* hexagonal HfN (P6$_3$/mmc), +1.6% [0001] uniaxial strain: DFT-PBE lowest zone-centre optic mode frequency (negative when imaginary) 130.1 cm^-1